DFT results

α-As2Te3 in C2/m, monoclinic, Te-site Sb, Wyckoff letter i, multiplicity 4, bonded to 3 As, mean bond length 2.82 Å | r²SCAN+rVV10 with HSE06 band edges (remark: a charge may not be stable; a further charge may be stable; this method missed its lab check) | highest stable charge state 1 e | lowest charge state that is stable -1 e
rutile GeO2 in P4_2/mnm, tetragonal, Li interstitial | DFT-HSE06 (remark: a lower state may be missing; this method missed its lab check) | highest stable charge state 1 e | lowest charge state that is stable 0.00 e
Si, Cl on a lattice site | r²SCAN with HSE06 band edges (remark: a charge may not be stable) | highest stable charge state 2 e
Ga1 N1, Ag interstitial | DFT-HSE06 (remark: a lower state may be missing; a charge may not be stable; a further charge may be stable; this method missed its lab check) | highest stable charge state 1 e
GaAl7N8 in Cm, Ni on Al's site, an ordered alloy, on the 2a site with 4 N neighbours at a mean 1.90 Å | DFT-HSE06 (remark: this method missed its lab check) | highest stable charge state 1 e | lowest charge state that is stable -2 e
C in Fd-3m, cubic, W on a lattice site | r²SCAN with HSE06 band edges | highest stable charge state 2 e | lowest charge state that is stable -1 e
tausonite (SrTiO3), O-site N | DFT-HSE06 (remark: a further charge may be stable; not checked against measurements) | highest stable charge state 3 e | lowest charge state that is stable -1 e
Ga1 In1 O4 Zn1 in R3m, rhombohedral, In-site Ce | DD-RSH-CAM (remark: a further charge may be stable; not checked against measurements) | highest stable charge state 1 e | lowest charge state that is stable 0.00 e
ordered Sc0.125Al0.875N in Cm, monoclinic, Al-site La, ordered compound, not a random alloy, Wyckoff site 2a, 4 × N at d_avg = 1.91 Å | DD-RSH-CAM (remark: the carriers may be the host's own; a charge may not be stable) | highest stable charge state 2 e
Al1 Sb1, Al-site Ru | r²SCAN+rVV10 with HSE06 band edges | highest stable charge state 1 e | lowest charge state that is stable -2 e
cubic Sc2O3 in Ia-3, La on Sc's site, on the 8a site with 6 O neighbours at a mean 2.12 Å | r²SCAN with HSE06 band edges | highest stable charge state 1 e | lowest charge state that is stable 0.00 e
α-GeSe in Pnma, orthorhombic, Se-site Br | r²SCAN+rVV10 with HSE06 band edges (remark: this method missed its lab check) | highest stable charge state 1 e | lowest charge state that is stable -1 e
α-Si3N4, Si-site P, Wyckoff position 6c, coordinated by 4 N at an average distance of 1.73 Å | r²SCAN with HSE06 band edges (remark: a further charge may be stable; this method missed its lab check) | highest stable charge state 1 e | lowest charge state that is stable -1 e
As2Se3 in C2/m, interstitial Cl | r²SCAN+rVV10 with HSE06 band edges (remark: a lower state may be missing; this method missed its lab check) | highest stable charge state 1 e | lowest charge state that is stable -1 e
In3AlAs4 in P-43m, interstitial F, an ordered alloy | DFT-HSE06 (remark: a lower state may be missing; this method missed its lab check) | highest stable charge state 1 e | lowest charge state that is stable -1 e
c-BN, Ru interstitial | DFT-HSE06 (remark: a lower state may be missing; this method missed its lab check) | highest stable charge state 2 e | lowest charge state that is stable -2 e